Simulation summary

formula  space group  functional  V/N [Å³/atom]
Rh2MnSi  P4/mmm  r2SCAN meta-GGA  13.3